DFT results

At the HSE level, SrInGaO4 [Imma] shows a density of 5.814 g/cm³, a mean distance to the nearest neighbour of 2.095 Å, a lattice constant a of 6.309 Å, a lattice constant b of 6.620 Å, a lattice constant c of 9.194 Å and a mean distance from In to its 6 nearest neighbours of 2.194 Å.